First-principles data

DD-PBE0 on HSE06 geometries gives a nearest-neighbor C_{Si}–Ti_{Si} pair in 4H-silicon carbide (4H, q = -1, S = 1/2, Si(k)–Si(k) sites, approx. C1 symmetry) an integrated spin density summed over all C sites of 0.14 electrons, an integrated spin density summed over all Si sites of 0.15 electrons and an integrated spin density summed over all Ti sites of 0.71 electrons.